Calculated properties

- GaRhZr in P$\bar{6}$2m, #189: vdW-DF-cx volume 16.6 Å³/atom